DFT results

- V3Ag2PoS6 in P-62m: DFT (r2SCAN) E_f -0.8 eV atom⁻¹
- NbTiGe2Sb2 in P4mm: DFT (r2SCAN) plasma energy ħω_p 2.88 eV, Fermi velocity vF (rms) 4.25 ×10⁵ m/s, electrical resistivity times electron MFP 26.4 ×10⁻¹⁶ Ω m², smallest intraband plasma frequency 1.50 eV, ωp,max 3.37 eV, ρ0λ along the best axis 19.7 ×10⁻¹⁶ Ω m²